Calculated properties

Formula & Space group & Functional & Calculated energy band gap [eV] \\
\hline
LiBiMg$_{7}$Sn$_{3}$O$_{16}$ & P2, monoclinic & hybrid DFT (HSE06) & 3.37 \\
HfCoPt6 & Fm-3m & DFT (r2SCAN) & 0.00 \\
AlGeSbO$_{6}$ & P4$_{2}$nm, tetragonal & DD-r2SCANH with spin-orbit coupling & 5.30 \\
PtSiS & P2$_{1}$3, cubic & r2SCAN+rVV10 & 1.60 \\
rubidium scandium indium selenide Rb$_{2}$ScInSe$_{4}$ & R-3m, rhombohedral & hybrid DFT (HSE06) & 2.33 \\
lanthanum copper molybdenum oxide LaCuMo$_{2}$O$_{8}$ & C2, monoclinic & DFT (r2SCAN) & 1.23 \\
lutetium zinc gallium oxide LuZnGaO$_{4}$ & P2$_{1}$/c, monoclinic & hybrid DFT (HSE06) & 4.01 \\
magnesium vanadium oxide Mg$_{2}$V$_{2}$O$_{7}$ & C2/c, monoclinic & DFT (r2SCAN) & 3.51 \\